Simulation summary

DFT-PBEsol predicts that the (010) surface of NbW2Mo3 [Cmmm] (4.7 Å film) has a work function Φ of 4.07 eV.

SevenNet-0 (machine-learned potential) gives Ca6O5F [C2/m] a bulk elastic modulus of 76 GPa.

rMS-RPBEl predicts that Ca substituting for Nb (3-fold site) in Ba5Nb4O15 [P-3m1] (1 in 4) has a net spin magnetization integrated over the cell of 3.002 Bohr magnetons and a largest atomic spin magnetic moment of 0.832 Bohr magnetons.

DFT-PBEsol gives a S$_\text{N}$ center (3-fold site) in SrN$_{6}$ [#70] (substitution level 1/36) (remark: doubtful) a calculated widest gap in the density of states around E$_{F}$ of 1.095 eV.

DFT (r2SCAN) predicts that a Mg$_\text{Si}^{×}$ center (9-fold site) in MgScPt$_{4}$Si$_{2}$ [#38] (24 atoms/cell) has a mean radial displacement of the defect's first coordination shell (positive outward) of 0.081 Å and a greatest distance moved by any host atom of 0.142 Å.

BEEF-vdW gives MgHg$_{4}$Se$_{5}$ (100) [#119] (4.3 Å thick) (remark: doubtful: it includes the strain energy of another functional's geometry) a specific surface energy of 0.19 J/m^2.

DFT (r2SCAN) gives CaPd$_{2}$GeP [#42] a calculated energy band gap of 0.00 eV.

hybrid DFT (HSE06) predicts that a neutral Zr-on-Mg antisite in MgZrRhNi [F-43m] (32-atom cell) has a DOS near E$_{F}$ (about ±0.4 eV) of 0.541 states/eV per atom.

r2SCAN-L predicts that Ba2Ir2BGe2 [C2/m] has a DOS near E$_{F}$ (about ±0.4 eV) of 0.372 states/eV per atom.

DFT (LDA) predicts that CoNiInSb (100) [#4] (14.6 Å thick) has a work function Φ of 4.62 eV.

DFT-PBEsol gives Mg$_{4}$In$_{4}$Sn (001) [#139] (6.6 Å thick) a work function Φ of 3.96 eV.

hybrid DFT (HSE06) predicts that Y$_{2}$Au$_{2}$Bi (100) [#127] (11.8 Å thick) (remark: doubtful: it includes the strain energy of another functional's geometry) has a specific surface energy of 1.07 J/m^2.